{"formula": "MoPd₂(0001)", "sg": "R3̄m", "case": "d_slab = 13.4 Å", "xc": "r2SCAN", "surface energy [J/m2]": 1.19}
{"formula": "HfRh₆Ga", "sg": "P4/mmm", "case": "neutral O interstitial (Oᵢ), 32-atom host supercell", "xc": "rev-vdW-DF2", "density of states within about 0.4 eV of the Fermi level [states/eV per atom]": 0.802}
{"formula": "Zr₂MoW₃O₁₆", "sg": "P1", "xc": "HSE06", "median energy of the optical transitions [eV]": 8.677}
{"formula": "Cu₃NiTe₄", "sg": "P4̄3m", "case": "Sb dopant on a Te site (Sb_Te), 1 out of 16", "xc": "AM05", "density of states within about 0.4 eV of the Fermi level [states/eV per atom]": 0.667}
{"formula": "Ag4In", "sg": "R-3m", "case": "(10-11) surface, 5.1 Å film", "xc": "LDA", "work function [eV]": 4.53}
{"formula": "Sr5Ca2", "sg": "C2/c", "case": "(001) surface, 5.3 Å film", "xc": "PBEsol", "mean distance to the nearest neighbour [Å]": 3.720, "distance between the film's outermost nuclei [Å]": 4.757, "shortest distance between two atoms [Å]": 3.671}
{"formula": "Y₃SnTe₂", "sg": "Immm", "xc": "HSE06", "density of states within about 0.4 eV of the Fermi level [states/eV per atom]": 0.282}
{"formula": "BaAuIn₂Ge", "sg": "I4mm", "case": "neutral Au vacancy (V_Au), 25-atom host supercell", "xc": "r2SCAN", "mean outward shift of the defect site's first shell of neighbours [Å]": -0.079, "largest shift of a host atom [Å]": 0.121}
{"formula": "PbMgAsO₄Cl", "sg": "C2/c", "xc": "mBJ", "remark": "doubtful", "mean electron mass [m_e]": 2.48}
{"formula": "CaIr₂SiGe", "sg": "I4mm", "xc": "PBEsol", "volume [Å³/atom]": 17.1}
{"formula": "HfZrMo4O16", "sg": "C2", "xc": "LAK", "calculated band gap [eV]": 3.46}
{"formula": "Ga₆P₂AsSb₃", "sg": "P1", "case": "neutral Ga vacancy (V_Ga) (site 3 of 6), 24-atom cell, chemical potentials of the pure elements", "xc": "PET-MAD-S 1.6+D3(BJ) (machine-learned potential)", "defect formation energy [eV]": 2.70}
{"formula": "Mg₂Ir₃Zn₆(100)", "sg": "C2/m", "case": "d_slab = 8.6 Å", "xc": "optB86b-vdW", "density of states within about 0.2 eV of the Fermi level [states/eV per atom]": 0.480}
{"formula": "NbTi₂C₃(101̄0)", "sg": "P3̄m1", "case": "d_slab = 8.0 Å", "xc": "rev-vdW-DF2", "work function [eV]": 4.20}
{"formula": "Na₂MnSnBr₆", "sg": "R3", "xc": "PBEsol", "largest spin moment on one atom [μB]": 4.438}
{"formula": "Al4PAsSb2", "sg": "Amm2", "case": "Zn substituting for Al (next to 2 As and 2 Sb), 1 in 24", "xc": "r2SCAN", "lattice constant a [Å]": 4.146, "lattice constant b [Å]": 8.236, "lattice constant c [Å]": 11.85, "mean distance from the doped site to its 4 nearest neighbours [Å]": 2.531, "change in volume per atom [%]": -0.233}
{"formula": "Mg₂ScAu₄Al", "sg": "R3̄m", "case": "neutral Au on the Al site (Au_Al), 32-atom cell, chemical potentials of the pure elements", "xc": "r2SCAN", "defect formation energy [eV]": 0.42}
{"formula": "Hf₄CuZn₃(110)", "sg": "P4/mmm", "case": "d_slab = 6.8 Å", "xc": "BEEF-vdW", "work function [eV]": 4.37}
{"formula": "BaCaFe₂O₆", "sg": "P4/mmm", "xc": "MS0", "density of states within about 0.4 eV of the Fermi level [states/eV per atom]": 0.206, "spin polarisation near the Fermi level [%]": -16.61, "largest spin moment on one atom [μB]": 3.172}
{"formula": "PtNi₂Ga(100)", "sg": "I4̄m2", "case": "d_slab = 7.5 Å", "xc": "PBEsol", "work function [eV]": 5.01}
{"formula": "Pd₂AgSn₄(101̄1)", "sg": "R3̄m", "case": "d_slab = 11.2 Å", "xc": "HSE06", "remark": "doubtful: it includes the strain energy of another functional's geometry", "surface energy [J/m2]": 0.67}
{"formula": "Ta₂Nb₄C₃", "sg": "Cm", "case": "W dopant on a Nb site (W_Nb) (site 4 of 4), 1 out of 12", "xc": "HSE06", "substitution energy [eV]": 0.81}
{"formula": "Ag₂HgGeSeTe₃", "sg": "Cm", "xc": "HSE06", "calculated band gap [eV]": 0.42}
{"formula": "LiSnS2", "sg": "R-3m", "xc": "HSE06", "density of states within about 0.2 eV of the Fermi level [states/eV per atom]": 0.312, "mean Fermi velocity [10⁵ m/s]": 5.498}
{"formula": "MgZrTiO₅", "sg": "Cmc2₁", "case": "Sb dopant on a Ti site (Sb_Ti), 1 out of 6", "xc": "r2SCAN", "lattice constant a [Å]": 3.838, "lattice constant b [Å]": 10.11, "lattice constant c [Å]": 10.39, "mean distance from the doped site to its 6 nearest neighbours [Å]": 2.118, "change in volume per atom [%]": 1.796}
{"formula": "Nb₂Fe₃Al", "sg": "P6₃/mmc", "xc": "PBEsol", "elastic constant C13 [GPa]": 119.3, "elastic constant C33 [GPa]": 354.1, "elastic constant C44 [GPa]": 80.71, "highest zone-centre vibration of the computed cell [cm⁻¹]": 448.9, "largest spin moment on one atom [μB]": 1.548, "Poisson's ratio (Hill average)": 0.281}
{"formula": "YWN₂", "sg": "Pnma", "case": "P dopant on a N site (P_N) (next to 3 W and 3 Y), 1 out of 16", "xc": "r2SCAN", "substitution energy [eV]": 2.72}
{"formula": "Ti₂FeIr₂PdAl₂", "sg": "P4̄m2", "case": "neutral Ti on the Ir site (Ti_Ir) (14-fold site), 32-atom host supercell", "xc": "PBEsol", "density of states within about 0.4 eV of the Fermi level [states/eV per atom]": 0.568, "spin polarisation near the Fermi level [%]": 11.68, "net spin moment of the cell [μB]": 3.964, "largest spin moment on one atom [μB]": 1.241}
{"formula": "Ta₆C₃N", "sg": "R3", "xc": "HISS", "density of states within about 0.4 eV of the Fermi level [states/eV per atom]": 0.306}
{"formula": "SrCaRu₄Ga₁₀", "sg": "C2/m", "xc": "PBEsol", "density of states within about 0.4 eV of the Fermi level [states/eV per atom]": 0.498, "highest zone-centre vibration of the computed cell [cm⁻¹]": 322.5}
{"formula": "SrLaAs₂O₈", "sg": "I4̄", "case": "Si dopant on an As site (Si_As) (site 1 of 2), 1 out of 4", "xc": "r2SCAN", "substitution energy [eV]": -2.09}
{"formula": "2H-VSe₂", "sg": "P6₃/mmc", "case": "two-dimensional crystal, 1-layer slab", "xc": "rev-vdW-DF2+SOC", "electron affinity [eV]": 5.53}